First-principles data

We ran TM on Li5IrO4 (space group C2/m, no. 12) and found that its average DOS within approximately ±0.2 eV of the Fermi level is 0.273 states/eV per atom, its near-EF spin polarization is -99.92 % and its max. atomic spin moment ms is 1.340 μB. We ran DFT (r2SCAN) on SrNiRuGe2 (space group I-4m2, no. 119) (+1.6% (100) biaxial strain, out-of-plane dimension fixed) and found that its average DOS within approximately ±0.2 eV of the Fermi level is 0.341 states/eV per atom, its ΔE vs. the undeformed cell is 4.941 meV/atom and its average of the two in-plane principal stresses (tension taken as positive) is 2.757 GPa.